Simulation summary

1. dipalladium silicide (Pd2Si) (space group P-62m), Mg interstitial: RPBE on r2SCAN geometries (remark: not checked against measurements) solution energy (against bulk Mg) -0.32 eV
2. an extra Ti atom in amorphous Si3N4, charge +3, Fermi level at mid-gap, mean over cells' lowest sites: DD-PBE0 on r2SCAN geometries (remark: not checked against measurements; a learned potential made the glass; the guest binds to a flaw of the glass in some cells) solution energy (against a free Ti atom) -4.00 eV
3. platinum (Pt) (space group Fm-3m), Ar interstitial, ground-state configuration, Ar kicks out Pt and occupies its site, 13 Pt neighbours, host Pt off lattice sites, μ_Ar from Ar(g): r2SCAN (remark: not checked against measurements; run without spin, though r2SCAN would give the crystal moments; the small cell strains the interstitial, raising its energy) solution energy (without zero-point energy) 10.51 eV, solution energy (with zero-point energy) 10.55 eV
4. an extra Zn atom in amorphous W36Si14N50, relaxed from the largest voids, mean over sites: PBEsol on r2SCAN geometries (remark: not checked against measurements; a learned potential made the glass) solution energy (against bulk Zn) 0.22 eV